Simulation summary

We ran PBEsol on AuAlS₂ (R3m, no. 160) and found that its harmonic mean of the directional hole effective masses is 0.610 mₑ and its median optical transition energy is 4.468 eV.

We ran r2SCAN on HfSiO₄ (I4₁/amd, no. 141) (+0.75% strain applied along the [110] axis) and found that its harmonic mean of the directional hole effective masses is 2.321 mₑ, its energy relative to the unstrained structure is 0.302 meV/atom and its uniaxial stress σ (positive in tension) is 1.327 GPa.

We ran optB88-vdW on SnS (P2₁/m, no. 11) and found that its harmonic mean of the directional hole effective masses is 0.160 mₑ. Experiment gives SnS (orthorhombic, Pnma) a hole mass of 0.95 m_e (density-of-states).

When tetragonal scheelite BiVO₄ (I4₁/a, no. 88) is calculated with WC, the harmonic mean of the directional hole effective masses is 1.187 mₑ.

When C2H6Zn (P21/c) (at 2 GPa) is calculated with rVV10 (remark: doubtful), the harmonic mean of the directional hole effective masses is 1.926 mₑ.

When cubic ZnTe is calculated with PBEsol, the harmonic mean of the directional hole effective masses is 0.184 mₑ. As measured, it has a hole mass of 0.6 m_e (zincblende).

We ran GLLB-SC on Al4ZrGeS10 (Amm2) (+1% biaxial strain in the (100) plane, other dimensions held) and found that its harmonic mean of the directional hole effective masses is 0.592 mₑ.

We ran LDA on CaBaP₂Te₃Se₃ (P1, no. 1) (remark: doubtful: it relaxed to a cell whose proportions differ from the given one's by over 8%) and found that its harmonic mean of the directional hole effective masses is 0.690 mₑ.

We ran r2SCAN on RbNaSc₂S₄ (P-6m2, no. 187) and found that its harmonic mean of the directional hole effective masses is 0.588 mₑ.

We ran LDA on C₃H₈ClNO₄ (P2₁/c, no. 14) (remark: doubtful) and found that its harmonic mean of the directional hole effective masses is 7.015 mₑ.

When C₆Al₂Cl₁₀N₂S₄ (P-1, no. 2) is calculated with r2SCAN+D3(BJ) (remark: doubtful), the harmonic mean of the directional hole effective masses is 2.997 mₑ.

We ran optPBE-vdW on Cs₂LiInCl₆ (Fm-3m, no. 225) (remark: doubtful) and found that its harmonic mean of the directional hole effective masses is 1.497 mₑ.